crystal; symmetry; case; method; VBM depth below vacuum [eV]
GeSi3; R3m, #160; (11-20) face, 7.8 Å film, hydrogen-capped; GGA-PBEsol; 4.64